Simulation summary

| formula | symmetry | case | functional | remark | result |
|---|---|---|---|---|---|
| the gas-phase ligand exchange SiH2I2 + Ga(CH3)3 → SiHI2CH3 + GaH(CH3)2 | - | - | transition-state theory with Eckart tunneling on PW6B95-D3(BJ)//ωB97X-D3(BJ) | not checked against measurements | log10 of the bimolecular rate constant in cm³/(molecule·s) at 100 °C (high-pressure limit) -26.6; log10 of the bimolecular rate constant in cm³/(molecule·s) at 200 °C (high-pressure limit) -24.2; log10 of the bimolecular rate constant in cm³/(molecule·s) at 300 °C (high-pressure limit) -22.7; log10 of the bimolecular rate constant in cm³/(molecule·s) at 400 °C (high-pressure limit) -21.6 |
| near-interface Si vacancy in SiO2/Si(111) | - | 3.8 Å into the Si from interface 2, at a site bonded to 4 Si | HSE06 hybrid DFT | one site in one model; this method missed its lab check | isotropic 29Si hyperfine splitting constant of the atom bearing the most spin density, in the +1 charge state -205.9 MHz |
| wurtzite AlN | - | complex formed by interstitial H and Al-site Be, net spin 1 μB at charge -1 and 0 μB at charge -2 | r2SCAN meta-GGA | one charge is never the lowest (negative U); the pair isn't bound at some charges; such values missed their lab check | 0 K emission peak width (FWHM) for capture of a VBM hole by the -2 charge state 0.60 eV |
| non-crystalline Ga-Zn oxide of metal composition Ga:Zn = 1:2 | - | Ga atom (bonded to 6 O at 1.90 to 2.30 Å), defect-free, quenched sample 5 | LAK on r²SCAN geometries | such values missed their lab check; a learned potential made the glass | ⁷¹Ga quadrupole coupling C_Q (eQV_zz/h) -17.0 MHz |
| antiferrodistortive SrTiO3 | - | Ti-site Mg, net spin 0 μB at charge 0 and 1 μB at charge -1, in a metastable form at charge -1 | HISS | one charge is never the lowest (negative U); one vibration describes it poorly; depends on the cell's size; may include a distortion of the host itself; such values missed their lab check | effective vibrational quantum ħΩ at charge 0 along the generalized coordinate Q between charge states 0 and -1 72 meV; effective vibrational quantum ħΩ at charge -1 along the generalized coordinate Q between charge states 0 and -1 33 meV |
| amorphous In-Zn oxide (In:Zn = 1:3) | - | Zn atom (with a share of the trapped electrons; neighbours O at 1.97, 2.09 and 2.12 Å; nearest metal In at 2.55 Å; 4.7 Å from the defect) at interstitial H (charge -1; as a hydroxyl; nearest metals In at 2.6 Å, Zn at 2.7 Å, In at 2.7 Å, Zn at 2.9 Å and Zn at 2.9 Å) | HSE06 on r²SCAN geometries | such values missed their lab check; a learned potential made the glass; it may ionize in a larger cell; metals trap two of the electrons, and in HSE06 such forms are almost never as stable as charge +1; includes a lasting rearrangement of the glass | ⁶⁷Zn NQCC (C_Q) 27.8 MHz; asymmetry ηQ of the quadrupole coupling tensor 0.71 |
| aqueous hydrolysis of the Si-O bond of SiF2-O in the ring SiF2O(SiH2O) (a cluster model of strained SiO2), assisted by H3PO4 | - | 3 further explicit waters, etchant at 1 mol/L, associative path | ωB97M-V/SMD//B3LYP-D4 | this method missed its lab check | G(reactant complex) − G(separated reactants) at 25 °C 29.7 kJ/mol; G_rel of the intermediate (adduct, 25 °C, separated reactants as reference) -26.9 kJ/mol; Gibbs energy ΔG of the post-reactive complex relative to the reactants at infinite separation (25 °C) -104.6 kJ/mol |
| non-crystalline Ga-Zn oxide of metal composition Ga:Zn = 1:5 | - | Zn atom (bonded to 4 O at 1.96 to 2.01 Å), defect-free, quenched sample 3 | r²SCAN with semicore states | such values missed their lab check; a learned potential made the glass; the sign means little, as η is near 1 | ⁶⁷Zn NQCC (C_Q) 8.4 MHz |
| β-Si3N4(0001) surface with 6.0 Si-H and 6.0 NH groups per nm² | - | etch step (*N)2(*NH)SiH + HF(g) + H2O(g) → (*N)(*NH)SiHF + *NH + H2O(g) (HF breaking the Si-N back bond (to *N), with H2O as the proton's relay), 1.50 nm² cell | RPBE//r²SCAN+rVV10 | not checked against measurements | coadsorption energy E_coads of both reactant molecules (negative = bound) -0.32 eV; relative energy of the separated products (separated reactants = 0) 0.58 eV; ΔE_rxn (separated reactants → separated products, best site found) -0.15 eV; final-state energy relative to the separated reactants (products still adsorbed) 0.51 eV |
| individual Pd atom on the (100) surface of Mo | - | - | DFT (PBEsol) | - | nearest-neighbour distance to Mo at the saddle point for the most facile hop 2.51 Å; transition-state height above the clean surface's topmost atom, for the lowest-barrier hop 1.84 Å; Bader charge at the transition state of the lowest-barrier hop -0.53 e; size of the adatom's Hirshfeld spin moment at the activated state of the easiest hop 0.00 μ_B |
| interstitial fluorine just below the Al/Co-terminated (110) surface of CoAl | - | the most weakly bound atom of an adsorbed layer of 4.4 F atoms/nm² (3 per cell), with the others left on the surface, most stable site 2.15 to 4.3 Å deep | rev-vdW-DF2 | metastable, as a structure with a displaced host atom lies over 1 eV lower | perpendicular height of fluorine measured from the outermost atoms of the clean surface -2.23 Å; shortest F–Co distance 1.89 Å; shortest F–Al distance 1.94 Å; d(F–F) to the nearest other atom of the adlayer 4.09 Å; Bader charge of the fluorine atom -0.99 e |
| ordered In0.25Al0.75As | #215 | interstitial F, an ordered alloy | r2SCAN meta-GGA | - | Q_Bader(F), q = +1 -0.87 e; Q_Bader(F), q = -1 -0.98 e |
| fivefold-coordinated site on ScF3(100) | - | ligand transfer F* + SOCl2 → Cl* + SOFCl, which hands Cl to a top Sc atom (originally bonded to 5 F), 1.62 nm² cell | transition-state theory on HSE06-D3(BJ)//r²SCAN+rVV10 | r2SCAN+rVV10 missed its lab check on barriers; a lower path may exist; the products lie above the transition state | log10 r (r in s⁻¹ per free site) from the gas phase at 1 Torr, 250 °C 0.9; log10 r (r in s⁻¹ per free site) from the gas phase at 1 Torr, 350 °C 0.8; log10 of the rate constant (s⁻¹) from the adsorbed state at 150 °C -0.1; log10 of the rate constant (s⁻¹) from the adsorbed state at 250 °C 2.3; log10 of the rate constant (s⁻¹) from the adsorbed state at 350 °C 3.9 |
| monoclinic ZrO2 | - | Zr-site Sc, charge 0, spin 1/2, about C1 symmetry, nucleus: Zr with 7 O at 2.04 to 2.24 Å, 2.17 Å from the atom with the most spin | DD-PBE0 on HSE06 geometries | a lower, rearranged state exists; the isotropic part lacks core polarization | b(⁹¹Zr) (axial hf coupling, A∥ = a + 2b) 0.56 MHz |
| decomposition of SiHCl3* to SiHCl2* + Cl* on Ni/Si-terminated NiSi(111) preloaded with 1.9 (EtCp)/nm² | - | 1.54 nm² cell | optB88-vdW//rev-vdW-DF2 | the same calculation in rev-vdW-DF2 missed its lab check on clean surfaces' barriers; the layer rearranges into a higher form than its reference, and a lower one may exist; the clean surface was searched harder than the layer; the clean surface's cell may differ in width | ΔEa,app (covered − clean), with gas-phase reference states 0.15 eV |
| reaction Ni(dmap)2(g) + 2 BH3(g) → Ni(s) + 2 BH2OCH(CH2N(CH3)2)(CH3)(g) + H2(g) | - | dmap: 1-dimethylamino-2-propoxide | ωB97M(2) with measured sublimation enthalpies | the same calculation in ωB97M-V missed its lab check | ΔH_rxn(298 K) -3.68 eV |
| rutile SnO2 | P42/mnm | Re on Sn's site, in its lowest form at each charge | DD-r²SCAN | the supercell may bias an open shell's anisotropy; not checked against measurements | minimum eigenvalue of the elastic dipole tensor P(q = +1), electron chemical potential at the VBM (positive for a defect that expands the host) -8.0 eV; middle eigenvalue of the elastic dipole tensor, charge state +1, EF at the valence band maximum (positive for lattice expansion) -5.7 eV; largest elastic dipole eigenvalue at charge +1, Fermi energy at the valence-band maximum (positive if the lattice expands) -2.4 eV |
| V_O near the HfO2/GaN(0001) interface | - | 3.7 Å into the amorphous HfO2 from interface 1, the Ga face, (0001), of GaN against HfO2, at a site bonded to 3 Hf | r2SCAN meta-GGA | one site in one model; one charge is only metastable; includes a wider rearrangement of the stack; not converged with the cell's size; a lower structure may be missing; the same calculation in HSE06 missed its lab check | +2/+1 trap level above the GaN valence band edge 3.58 eV |
| SOCl2 on Si(111) whose top Si atoms each carry one H | - | coverage 0.87 per nm², intact | ωB97M-V//r²SCAN+rVV10 | not checked against measurements; at best metastable, as a reacted form is lower in r2SCAN+rVV10 | adsorption energy, negative when adsorption is favourable -0.35 eV |
| crystalline ZnTe (F-43m) containing 6.25 Sb_Te impurities per hundred Te sites (1.1×10²¹ cm⁻³) | - | periodic array of neutral dopants, at the undoped r2SCAN+rVV10 lattice, no spin-orbit coupling | r2SCAN meta-GGA | not checked against measurements | undoped-host L-valley offset EL − Ec 0.355 eV; shift of the L-point conduction band valley relative to EC after doping -0.029 eV |
| parallel bilayer of CdI2-type ZnBr2 on HfSe2 sliding from AbC AbC to AbC BcA stacking | - | sites lettered from the bottom, anions in capitals, strained to a common lattice | optB86b-vdW | not checked against measurements | in-plane lattice constant 3.731 Å; shift in the vacuum electrostatic potential step, Δ(V_above − V_below) -46.0 mV; 2D switchable OOP polarization (half the absolute change in dipole moment per area) 0.203 pC/m |
| zincite (ZnO) | - | complex formed by a missing O atom and Zn-site Ag, in its lowest form at each charge | HSE06 hybrid DFT | not checked against measurements | ε(+2/+1) − E_VBM at ΔV/V = -1.5% (hydrostatic) 0.192 eV; ε(+2/+1) − E_VBM at ΔV/V = +1.5% (hydrostatic) 0.314 eV; defect level E(+2/+1) − Ev, (001) biaxial strain of +2% 0.510 eV; defect level E(+2/+1) − Ev in the most stable orientation, uniaxially stressed along [100] to -1% strain 0.216 eV; defect level E(+2/+1) − Ev in the most stable orientation, uniaxially stressed along [100] to +1% strain 0.304 eV |
| ZrSiO4 with an amorphous structure | - | reaction Si-O + NH3 → Si-NH2 + H-O of one molecule with one Si-O bond, at one 1.64 Å bond picked as typical, with the attacked Si bonded to 4 O, and the leaving O to 1 Si and 2 Zr at angles of 113° and 132° to the bond | rev-vdW-DF2 on r²SCAN+rVV10 geometries | barely checked against measurements; a learned potential made the glass; other bonds change too; probably about 0.2 eV too low, to judge by coupled cluster on molecules; the search is unsure in glasses with a metal | relative TS energy ΔETS (w.r.t. the gas-phase reactant and guest-free glass) 2.13 eV |
| BP (F-43m) with Si on 6.25% of the P sites (2.7×10²¹ cm⁻³) | - | periodic array of neutral dopants, at the undoped r2SCAN lattice, no spin-orbit coupling | HSE06 on r²SCAN geometries | this method missed its lab check | calculated Eg(charged) − Eg(neutral) for the undoped host with as many holes in jellium -0.044 eV; optical effective mass of the undoped host with the same number of holes in a jellium background 0.434 m0; unscreened plasma energy Ep of the host crystal with the same hole density compensated by jellium instead of dopant ions 2.92 eV |